According to HSE06, NiPtCo4 (P6/mmm) (at a pressure of 6 GPa) has a density of states within about 0.2 eV of the Fermi level of 0.341 states/eV per atom, a spin polarisation near the Fermi level of -38.66 % and a largest spin moment on one atom of 2.219 μB. According to HSE12s+SOC, AlInCaGe2 (P3m1) has a density of states within about 0.2 eV of the Fermi level of 0.076 states/eV per atom. According to N12, YCuZnAl2 (I4mm) has a density of states within about 0.2 eV of the Fermi level of 0.412 states/eV per atom. At the LDA level, Cu2Mg2Ca (I4/mmm) shows a density of states within about 0.2 eV of the Fermi level of 0.484 states/eV per atom. According to HSE06, RuSrSi3 (I4mm) has a density of states within about 0.2 eV of the Fermi level of 0.358 states/eV per atom. At the rSCAN level, GaB3As3Sb (Cm) shows a density of states within about 0.2 eV of the Fermi level of 0.081 states/eV per atom. At the r²SCAN level, PtPdCu8 (P4/m) (remark: doubtful) shows a density of states within about 0.2 eV of the Fermi level of 0.366 states/eV per atom. According to rev-vdW-DF2, Pd8Te (I4/mmm) has a density of states within about 0.2 eV of the Fermi level of 1.060 states/eV per atom. According to HSE06, rutile NbO2 (using the MoO2 cell parameters) has a density of states within about 0.2 eV of the Fermi level of 0.493 states/eV per atom. At the LDA level, VC2 (P6/mmm) (using the VB2 cell parameters) shows a density of states within about 0.2 eV of the Fermi level of 0.672 states/eV per atom, a mean Fermi velocity of 5.346 10⁵ m/s and a largest spin moment on one atom of 0.000 μB. According to BEEF-vdW, SrCd2Al3 (P6/mmm) has a density of states within about 0.2 eV of the Fermi level of 0.467 states/eV per atom. At the LDA level, Au4Mg3Ca (P4/mmm) shows a density of states within about 0.2 eV of the Fermi level of 0.332 states/eV per atom.